Task: estimate the PET-OMat-S (machine-learned potential) result for Nb2CrCN2 (No. 71).
Answer: VRH shear modulus G 101.3 GPa, Young's modulus (Voigt–Reuss–Hill average) 266.4 GPa, Poisson's ratio (Voigt–Reuss–Hill average) 0.315, vL (polycrystal) 7.189 km s⁻¹, polycrystalline transverse sound velocity 3.738 km s⁻¹ and Debye temperature from elastic constants 566.8 K

Q: What does r²SCAN give for Zn2SrF6 (No. 162) (under uniaxial strain of -2% in the [1-100] direction)?
A: The atomic volume is 14.1 Å^3/atom.